DFT results

Q: What does r2SCAN+rVV10 with HSE06 band edges give for the 1L MoSi2N4/Pd(100) interface (remark: this method failed a lab check: a barrier's change between two contacts, against spectra)?
A: The n-type barrier height is 0.504 eV and the p-type barrier height is 1.87 eV.

Task: estimate the r2SCAN with hybrid band edges result for the a-Al0.6Si0.4O1.03N0.44/GaN interface (remark: a learned potential made the glass; this method failed a lab check: barrier for electrons).
Answer: conduction-band edge of Al0.6Si0.4O1.03N0.44 above that of GaN 2.52 eV

Task: estimate the r2SCAN+rVV10 with HSE06 band edges result for tetragonal YSi2(001) on a high-temperature BaGeO3(001) substrate, fit 2 (remark: this method failed a lab check: a barrier's change between two metals on one substrate).
Answer: n-type barrier height 0.946 eV and p-type barrier height 4.56 eV

Q: What does r2SCAN+rVV10 with HSE06 band edges give for face-centered cubic Pd(111) on an orthorhombic SnWO4(010) substrate (remark: this method failed a lab check: a barrier's change between two metals on one substrate)?
A: The n-type barrier height is 0.659 eV and the p-type barrier height is 1.12 eV.

Q: What does r2SCAN+rVV10 with HSE06 band edges give for face-centered cubic Pd(100) on a 1:2 ordered perovskite Ba3MgNb2O9(01-11) substrate (remark: this method failed a lab check: a barrier's change between two metals on one substrate)?
A: The n-type barrier height is 1.37 eV and the p-type barrier height is 2.89 eV.

Task: estimate the r2SCAN+rVV10 with HSE06 band edges result for tetragonal MoO2(100) on a wurtzite-derived Zn2PN3(100) substrate (remark: this method failed a lab check: a barrier's change between two metals on one substrate).
Answer: n-type barrier height 2.88 eV and p-type barrier height 1.33 eV

Q: What does r2SCAN+rVV10 with HSE06 band edges give for body-centered cubic Ta(110) on an orthorhombic AlInN2(100) [wurtzite (11-20)] substrate, fit 2 (remark: this method failed a lab check: a barrier's change between two metals on one substrate)?
A: The n-type barrier height is 0.211 eV and the p-type barrier height is 2.30 eV.

Task: estimate the r2SCAN+rVV10 with HSE06 band edges result for P4/nmm ZrS(001) on Cmcm CaSO4(010) (remark: this method failed a lab check: a barrier's change between two metals on one substrate).
Answer: n-type barrier height 2.89 eV and p-type barrier height 5.33 eV

Q: What does r2SCAN with HSE06 band edges give for LaSi on InAs(100) (remark: this method failed a lab check: a barrier's change between two contacts on one III–V crystal; this method failed a lab check: a barrier's change between two nitrides or other such compounds on Si or Ge)?
A: The n-type barrier height is -0.384 eV and the p-type barrier height is 0.633 eV.

Task: estimate the r2SCAN+rVV10 with HSE06 band edges result for Pm-3m Sc3InN(100) on C2/m As2Te3(201) (remark: this method failed a lab check: a barrier's change between two metals on one substrate).
Answer: n-type barrier height 0.373 eV and p-type barrier height 0.292 eV

Task: estimate the r2SCAN+rVV10 with HSE06 band edges result for monolayer ZrSe2 on Y(0001) (remark: the sheet didn't stay whole; this method failed a lab check: a barrier's change between two contacts, against spectra).
Answer: n-type barrier height 0.252 eV and p-type barrier height 0.791 eV

Task: estimate the r2SCAN+rVV10 with HSE06 band edges result for face-centered cubic Au(110) on a cation-ordered rock-salt Li3NbO4(110) substrate, fit 2 (remark: this method failed a lab check: a barrier's change between two metals on one substrate).
Answer: n-type barrier height 2.18 eV and p-type barrier height 3.30 eV

Task: estimate the r2SCAN+rVV10 with HSE06 band edges result for hexagonal C(0001) on a rhombohedral CaPdF6(01-12) substrate (remark: this method failed a lab check: a barrier's change between two metals on one substrate).
Answer: n-type barrier height 0.657 eV and p-type barrier height 3.78 eV

Q: What does r2SCAN+rVV10 with HSE06 band edges give for Fm-3m Ag(110) on Cm InGa3N4(010) [wurtzite (11-20)] (remark: this method failed a lab check: a barrier's change between two metals on one substrate)?
A: The n-type barrier height is 0.439 eV and the p-type barrier height is 1.75 eV.

Task: estimate the r2SCAN+rVV10 with HSE06 band edges result for face-centered cubic Al(110) on an orthorhombic perovskite YScO3(001) substrate (remark: this method failed a lab check: a barrier's change between two metals on one substrate).
Answer: n-type barrier height 3.01 eV and p-type barrier height 3.30 eV

Task: estimate the r2SCAN with HSE06 band edges result for Zn on GaP(100) (remark: this method failed a lab check: a barrier's change between two contacts on one III–V crystal; this method failed a lab check: a barrier's change between two nitrides or other such compounds on Si or Ge).
Answer: n-type barrier height 1.32 eV and p-type barrier height 0.919 eV